Computed values

orthorhombic FeZr₃N (110) (Cmcm), film thickness 6.2 Å
functional: r2SCAN+rVV10
work function Φ: 2.97 eV

In₄AuRh, slab cut parallel to the (101) plane, film thickness ~7 Å, {111}-oriented with respect to the parent cubic axes, Tl in place of the outermost In
functional: v2-sregTM
work function Φ: 4.00 eV

Zr₃O, slab cut parallel to the (11-20) plane, ≈11-Å-thick layer
functional: r²SCAN
work function Φ: 3.33 eV

VIr2 (I41/amd), (101) surface, 11.2 Å film
functional: r²SCAN
remark: doubtful
work function Φ: 4.66 eV

cubic RuHfSb (110) (F-43m), film thickness 13.2 Å
functional: TM
work function Φ: 4.07 eV

Ti4Pd4Au3 (I4/mmm), (101) surface, 9.9 Å film
functional: r2SCAN+SOC
work function Φ: 3.90 eV

tetragonal Ga₂RhSc₃ (110) (P4/mmm), film thickness 4.6 Å
functional: GGA-PBEsol
work function Φ: 3.70 eV

monoclinic InIr (100) (C2/m), film thickness 17.4 Å
functional: HSE
remark: doubtful: the cells may differ in a second way, such as a distortion that only some of them made, so their differences needn't come from the stated change
work function Φ: 4.50 eV

PrMn2Ge2 (I4/mmm), (100) surface, 3.9 Å film
functional: PBEsol+SOC
work function Φ: 4.05 eV

Ru3GaAl2 (Cmmm), (010) surface, 19.0 Å film
functional: DFT-LDA
work function Φ: 5.04 eV

orthorhombic Pd₃Te₂ (110) (Cmcm), film thickness 11.1 Å
functional: r²SCAN
work function Φ: 4.78 eV

CuAuZr, slab cut parallel to the (100) plane, approx. thickness 8 Å, Ti instead of the outermost Au
functional: GGA-PBEsol
work function Φ: 3.76 eV

tetragonal ZrPdSb₂ (100) (P4/nmm), film thickness 8.5 Å
functional: HSE
work function Φ: 4.46 eV

YRhNiB2C (I-4m2), (100) surface, 3.6 Å film
functional: r²SCAN
work function Φ: 4.02 eV

cubic RhRuNbSc (110) (F-43m), film thickness 6.7 Å
functional: r²SCAN
work function Φ: 4.25 eV

orthorhombic Sn₂Cu (100) (Pnma), film thickness 8.0 Å
functional: r2SCAN+SOC
work function Φ: 4.27 eV